Computed values

Within HSE06 ΔSCF on r²SCAN geometries, an In atom (neighbours O at 2.03, 2.08, 2.09, 2.17 and 2.36 Å; nearest metal Zn at 3.03 Å; 2.63 Å from the defect) at interstitial H (charge +1; as a hydroxyl; nearest metals Ga at 2.3 Å, Zn at 2.5 Å, In at 2.6 Å, Ga at 2.8 Å and Zn at 3.4 Å) in low-density non-crystalline InGaZnO4 (mass density 5.24 g/cm³) (remark: not checked against measurements; a learned potential made the glass; includes a lasting rearrangement of the glass; without the cell's charged background, about 0.2 eV higher per unit of positive charge) is found to have a core-level In 3d binding-energy shift (relative to its element's mean in the defect-free film) of 0.14 eV.